Computed values

Ge2 Pb1 Si1 (P-4m2, No. 115), +2.4% strain along [100], no Poisson relaxation by r²SCAN (remark: doubtful) => near-Fermi-level density of states (DOS, window half-width ≈ 0.2 eV) 0.062 states/eV per atom
Al2 C3 Hf5 (R-3m, No. 166) by PBE => near-Fermi-level density of states (DOS, window half-width ≈ 0.2 eV) 0.270 states/eV per atom
HfVO4 (Cmmm), +3% biaxial strain in the (001) plane, other dimensions held by PBEsol => near-Fermi-level density of states (DOS, window half-width ≈ 0.2 eV) 0.645 states/eV per atom, spin polarisation near the Fermi level 100 %, maximum atom-resolved spin moment 1.045 μB, average in-plane normal stress (+ tensile, − compressive) 12.05 GPa
Nb1 Si4 V1 Zr2 (Pmmm, No. 47) by revTPSS => near-Fermi-level density of states (DOS, window half-width ≈ 0.2 eV) 0.514 states/eV per atom